{"formula": "rhombohedral LaAlO3", "sg": "R-3c", "case": "P interstitial", "xc": "DD-RSH-CAM", "remark": "a lower state may be missing; this method missed its lab check", "highest stable charge state [e]": 5, "lowest thermodynamically stable charge state [e]": -1}
{"formula": "ordered Ga0.5Al0.5Sb", "sg": "P-4m2", "case": "S substituting for Sb, chemically ordered alloy", "xc": "HSE06", "remark": "this method missed its lab check", "highest stable charge state [e]": 1, "lowest thermodynamically stable charge state [e]": 0.00}